{"formula": "Ta4WC5", "case": "(100) film, about 14 Å thick ({211} on the underlying cubic axes), with Hf for the outermost Ta", "xc": "mBEEF", "density of states within about 0.2 eV of the Fermi level [states/eV per atom]": 0.333}
{"formula": "V2ZnN (10-10)", "sg": "No. 194", "case": "5.0 Å thick film", "xc": "HSE06 hybrid DFT", "density of states within about 0.2 eV of the Fermi level [states/eV per atom]": 0.465}
{"formula": "VMo3Ga2C2 (11-20)", "sg": "No. 156", "case": "6.0 Å thick film", "xc": "DFT (PBEsol)", "remark": "doubtful: the average over energy may be far from the value at the Fermi level itself, and can even change the other way", "density of states within about 0.2 eV of the Fermi level [states/eV per atom]": 0.899}
{"formula": "YAsO", "sg": "No. 44", "xc": "HSE06 hybrid DFT", "density of states within about 0.2 eV of the Fermi level [states/eV per atom]": 0.117}